First-principles data

* RbCrSnSe4 (space group Pm, monoclinic): HISS computed widest DOS gap near the Fermi level EF 0.900 eV, computed occupied-unoccupied gap 0.900 eV, largest on-site spin moment 3.208 Bohr magnetons
* WSTe (space group Cm, monoclinic): rev-vdW-DF2 computed widest DOS gap near the Fermi level EF 0.509 eV, computed occupied-unoccupied gap 0.509 eV
* Sc2Co12P7 (space group P-6, hexagonal), neutral Co-on-Sc antisite (Co_Sc) (12-fold site), simulation box of 42 atoms: DFT-HSE06 (remark: doubtful: the cells may be in different spin or electronic states, so their differences needn't come from the stated change) total spin moment ms of the cell 16 Bohr magnetons, largest on-site spin moment 2.023 Bohr magnetons
* Li2Si3GeAs6 (space group P1, triclinic): PET-MAD-S 1.6 (machine-learned potential) formation energy -0.25 eV/atom
* W4Pt5Cu (space group P4/mmm, tetragonal): MACE-MPA-0 (machine-learned potential) formation energy -0.21 eV/atom
* ZrTi2Nb6 (space group C2/m), (110) surface, 8.3 Å film: EV93 density of states N(E) averaged over approximately EF ± 0.2 eV 1.247 states/eV per atom
* (11-20)-oriented InAl3Sb4 surface (space group R3m, rhombohedral), t_film = 6.6 Å: DFT-PBEsol surface energy σ 0.59 J/m2
* Pt3Ag5 (space group R-3m), Au substituting for Ag (site 1 of 3), 1 in 20: DFT-PBEsol density of states N(E) averaged over approximately EF ± 0.4 eV 0.440 states/eV per atom
* Rb2KTaNb2O9 (space group P3m1, trigonal): N12 volume per atom 13.1 Å^3/atom
* NiP2 (space group Pnnm, orthorhombic), Ag dopant on a Ni site (Ag_Ni), with 25% silver: DFT-r2SCAN density of states N(E) averaged over approximately EF ± 0.4 eV 0.341 states/eV per atom
* MoCoGe4 (space group Pmc21, orthorhombic): DFT (LDA) density of states N(E) averaged over approximately EF ± 0.4 eV 0.435 states/eV per atom
* WMoRu3Co3 (space group P-6m2, hexagonal), Rh dopant on a Ru site (Rh_Ru), 1 out of 9: DFT-HSE06 density of states N(E) averaged over approximately EF ± 0.4 eV 0.403 states/eV per atom